Calculated properties

## amorphous ternary oxide containing gallium and zinc in a mole ratio of 1 to 5, Zn atom (bonded to 3 O and 1 H; to 4 O without the defect; 1.74 Å from the defect) at an O vacancy holding two H (charge 0; as two H on metals; the missing O was bonded to 1 Ga and 3 Zn; nearest metals Ga at 1.6 Å, Zn at 2.1 Å, Zn at 2.2 Å, Zn at 3.0 Å and Zn at 3.5 Å)
HSE06 on r2SCAN geometries results
remark: such values missed their lab check; a learned potential made the glass; includes a lasting rearrangement of the glass
quadrupole coupling C_Q of ⁶⁷Zn: -18.0 MHz

## amorphous In-Ga-Zn-O (In:Ga:Zn = 2:1:3), Zn atom (neighbours O at 1.99, 2.05 and 2.06 Å; H at 1.60 Å; nearest metal Zn at 2.70 Å; 1.6 Å from the defect) at an O vacancy holding two H (charge 0; as two H on metals; the missing O was bonded to 2 In and 2 Zn; nearest metals In at 2.2 Å, In at 2.2 Å, Zn at 2.4 Å, Zn at 3.1 Å and Zn at 3.1 Å)
HSE06 on r2SCAN geometries results
remark: such values missed their lab check; a learned potential made the glass
quadrupole coupling C_Q of ⁶⁷Zn: -23.1 MHz
field-gradient asymmetry η: 0.61

## amorphous ternary oxide containing indium and zinc in a mole ratio of 1 to 3, Zn atom (bonded to 4 O at 1.90 to 2.05 Å) (the lower in coupling of 2 such), defect-free, quenched sample 6
r2SCAN with semicore states results
remark: such values missed their lab check; a learned potential made the glass
quadrupole coupling C_Q of ⁶⁷Zn: 17.0 MHz

## amorphous ternary oxide containing indium and zinc in a mole ratio of 1 to 5, Zn atom (neighbours O at 1.90, 1.93 and 2.01 Å; H at 1.82 Å; nearest metal Zn at 2.85 Å; 1.82 Å from the defect) at an O vacancy holding one H (charge +1; as H on metal; the missing O was bonded to 2 In and 2 Zn; nearest metals Zn at 2.0 Å, In at 2.2 Å, Zn at 2.3 Å, In at 2.4 Å and In at 2.8 Å)
r2SCAN results
remark: such values missed their lab check; a learned potential made the glass
quadrupole coupling C_Q of ⁶⁷Zn: -25.9 MHz
field-gradient asymmetry η: 0.50

## amorphous In-Ga-Zn-O (In:Ga:Zn = 10:1:1), Zn atom (bonded to 4 O; 2.91 Å from the defect) at interstitial H (charge -1; as a hydroxyl; nearest metals In at 2.7 Å, In at 2.8 Å, Zn at 2.9 Å, In at 3.2 Å and In at 3.3 Å)
LAK on r2SCAN geometries results
remark: such values missed their lab check; a learned potential made the glass; it may ionize in a larger cell; metals trap two of the electrons, and in HSE06 such forms are almost never as stable as charge +1
quadrupole coupling C_Q of ⁶⁷Zn: 17.8 MHz

## amorphous ternary oxide containing gallium and zinc in a mole ratio of 1 to 1, Zn atom (bonded to 4 O at 1.88 to 2.20 Å), defect-free, quenched sample 8
LAK on r2SCAN geometries results
remark: such values missed their lab check; a learned potential made the glass
quadrupole coupling C_Q of ⁶⁷Zn: 31.7 MHz

## amorphous In-Ga-Zn-O (In:Ga:Zn = 1:1:2), Zn atom (bonded to 4 O; 3.55 Å from the defect) at an O vacancy with one H 4.3 Å away (charge -1; as H on metal; the missing O was bonded to 2 In and 2 Zn; the metals nearest to the vacant site are In at 1.7 Å, Zn at 1.9 Å, Zn at 2.0 Å, Zn at 2.6 Å and Zn at 3.3 Å)
HSE06 on r2SCAN geometries results
remark: such values missed their lab check; a learned potential made the glass; it may ionize in a larger cell; metals trap two of the electrons, and in HSE06 such forms are almost never as stable as charge +1; includes a lasting rearrangement of the glass
quadrupole coupling C_Q of ⁶⁷Zn: 12.8 MHz

## amorphous ternary oxide containing gallium and zinc in a mole ratio of 2 to 1, Zn atom (bonded to 4 O at 1.93 to 2.05 Å), defect-free, quenched sample 4
r2SCAN with semicore states results
remark: such values missed their lab check; a learned potential made the glass
quadrupole coupling C_Q of ⁶⁷Zn: 17.4 MHz

## amorphous In-Ga-Zn oxide (In:Ga:Zn = 2:1:2), Zn atom (bonded to 4 O; 3.04 Å from the defect) at an O vacancy holding one H (charge -1; as H on metal; the missing O was bonded to 1 In, 1 Ga and 1 Zn; nearest metals Ga at 1.5 Å, Zn at 1.9 Å, In at 2.0 Å, Zn at 3.4 Å and Zn at 3.7 Å)
HSE06 on r2SCAN geometries results
remark: such values missed their lab check; a learned potential made the glass; it may ionize in a larger cell; metals trap two of the electrons, and in HSE06 such forms are almost never as stable as charge +1
quadrupole coupling C_Q of ⁶⁷Zn: 15.3 MHz

## amorphous In-Ga-Zn-O (In:Ga:Zn = 2:1:1), Zn atom (bonded to 4 O; 3.47 Å from the defect) at interstitial H (charge -1; as H on metal; nearest metals In at 1.8 Å, In at 1.9 Å, Zn at 2.7 Å, Zn at 3.0 Å and In at 3.2 Å)
LAK on r2SCAN geometries results
remark: such values missed their lab check; a learned potential made the glass; usually not the lowest form at this charge
quadrupole coupling C_Q of ⁶⁷Zn: 30.1 MHz

## amorphous ternary oxide containing gallium and zinc in a mole ratio of 1 to 2, Zn atom (bonded to 3 O; to 4 O without the defect; 1.85 Å from the defect) at an O vacancy (charge +2; the missing O was bonded to 3 Zn; nearest metals Zn at 1.8 Å, Zn at 1.9 Å, Ga at 3.0 Å, Ga at 3.1 Å and Ga at 3.2 Å)
r2SCAN results
remark: such values missed their lab check; a learned potential made the glass; includes a lasting rearrangement of the glass
quadrupole coupling C_Q of ⁶⁷Zn: 46.5 MHz
field-gradient asymmetry η: 0.34

## amorphous In-Ga-Zn oxide (In:Ga:Zn = 1:3:6), Zn atom (bonded to 4 O; 3.57 Å from the defect) at an O vacancy holding one H (charge +1; as H on metal; the missing O was bonded to 1 Ga and 3 Zn; nearest metals Zn at 1.8 Å, Zn at 1.8 Å, Zn at 2.7 Å, Zn at 2.9 Å and Ga at 2.9 Å)
HSE06 on r2SCAN geometries results
remark: such values missed their lab check; a learned potential made the glass; includes a lasting rearrangement of the glass
quadrupole coupling C_Q of ⁶⁷Zn: -17.4 MHz

## amorphous In-Ga-Zn-O (In:Ga:Zn = 1:1:4), Zn atom (neighbours O at 1.92, 1.93, 1.99 and 2.11 Å; nearest metal Zn at 2.91 Å; 2.34 Å from the defect) at interstitial H (charge +1; as a hydroxyl; nearest metals Zn at 2.3 Å, Ga at 2.6 Å, Ga at 2.7 Å, In at 2.9 Å and Zn at 2.9 Å)
LAK on r2SCAN geometries results
remark: such values missed their lab check; a learned potential made the glass
quadrupole coupling C_Q of ⁶⁷Zn: 24.4 MHz
field-gradient asymmetry η: 0.54

## amorphous ternary oxide containing indium and zinc in a mole ratio of 1 to 2, Zn atom (bonded to 4 O; 1.89 Å from the defect) at an O vacancy (charge +2; the missing O was bonded to 2 In and 2 Zn; nearest metals Zn at 1.9 Å, In at 1.9 Å, Zn at 2.0 Å, In at 2.5 Å and Zn at 3.0 Å)
r2SCAN results
remark: such values missed their lab check; a learned potential made the glass
quadrupole coupling C_Q of ⁶⁷Zn: -18.6 MHz
field-gradient asymmetry η: 0.30

## amorphous ternary oxide containing indium and zinc in a mole ratio of 1 to 1, Zn atom (bonded to 4 O at 1.92 to 2.04 Å), defect-free, quenched sample 6
LAK on r2SCAN geometries results
remark: such values missed their lab check; a learned potential made the glass
quadrupole coupling C_Q of ⁶⁷Zn: 29.4 MHz

## amorphous ternary oxide containing indium and zinc in a mole ratio of 2 to 1, Zn atom (bonded to 4 O at 1.91 to 2.03 Å), defect-free, quenched sample 8
LAK on r2SCAN geometries results
remark: such values missed their lab check; a learned potential made the glass
quadrupole coupling C_Q of ⁶⁷Zn: 21.8 MHz

## amorphous ternary oxide containing gallium and zinc in a mole ratio of 5 to 1, Zn atom (bonded to 4 O; 3.05 Å from the defect) at interstitial H (charge +1; as a hydroxyl; nearest metals Ga at 2.4 Å, Zn at 2.6 Å, Ga at 2.6 Å, Zn at 3.1 Å and Ga at 3.1 Å)
HSE06 on r2SCAN geometries results
remark: such values missed their lab check; a learned potential made the glass; includes a lasting rearrangement of the glass
quadrupole coupling C_Q of ⁶⁷Zn: -15.4 MHz

## amorphous In-Ga-Zn-O (In:Ga:Zn = 5:1:6), Zn atom (with a share of the trapped electrons; neighbours O at 2.05, 2.13 and 2.17 Å; nearest metal Zn at 2.60 Å; 1.56 Å from the defect) at an O vacancy (charge 0; the missing O was bonded to 4 Zn; nearest metals Zn at 1.5 Å, Zn at 1.6 Å, Zn at 1.7 Å, Zn at 2.9 Å and Zn at 3.2 Å)
HSE06 on r2SCAN geometries results
remark: such values missed their lab check; a learned potential made the glass
quadrupole coupling C_Q of ⁶⁷Zn: 20.6 MHz
field-gradient asymmetry η: 0.31

## amorphous In-Ga-Zn-O (In:Ga:Zn = 4:1:1), Zn atom (neighbours O at 1.90, 1.98 and 2.12 Å; H at 1.75 Å; nearest metal In at 3.04 Å; 1.75 Å from the defect) at interstitial H (charge -1; as H on metal; nearest metals Zn at 1.8 Å, In at 1.8 Å, Zn at 3.2 Å, Ga at 3.4 Å and Ga at 3.7 Å)
HSE06 on r2SCAN geometries results
remark: such values missed their lab check; a learned potential made the glass; usually not the lowest form at this charge; includes a lasting rearrangement of the glass
quadrupole coupling C_Q of ⁶⁷Zn: -30.5 MHz
field-gradient asymmetry η: 0.67

## amorphous In-Ga-Zn-O (In:Ga:Zn = 1:4:1), Zn atom (bonded to 4 O; 2.63 Å from the defect) at interstitial H (charge +1; as a hydroxyl; nearest metals Zn at 2.5 Å, Ga at 2.5 Å, Ga at 2.6 Å, Zn at 2.6 Å and Ga at 2.7 Å)
HSE06 on r2SCAN geometries results
remark: such values missed their lab check; a learned potential made the glass
quadrupole coupling C_Q of ⁶⁷Zn: -24.0 MHz

## amorphous In-Ga-Zn-O (In:Ga:Zn = 1:2:1), Zn atom (bonded to 4 O at 1.92 to 2.21 Å), defect-free, quenched sample 8
r2SCAN with semicore states results
remark: such values missed their lab check; a learned potential made the glass
quadrupole coupling C_Q of ⁶⁷Zn: 33.9 MHz

## amorphous In-Ga-Zn-O (In:Ga:Zn = 3:1:1), Zn atom (bonded to 4 O; 2.42 Å from the defect) at an O vacancy with one H 2.7 Å away (charge -1; as H on metal; the missing O was bonded to 4 In; the metals nearest to the vacant site are In at 1.9 Å, In at 2.3 Å, In at 2.6 Å, In at 2.7 Å and In at 2.8 Å)
LAK on r2SCAN geometries results
remark: such values missed their lab check; a learned potential made the glass; it may ionize in a larger cell; metals trap two of the electrons, and in HSE06 such forms are almost never as stable as charge +1
quadrupole coupling C_Q of ⁶⁷Zn: -17.8 MHz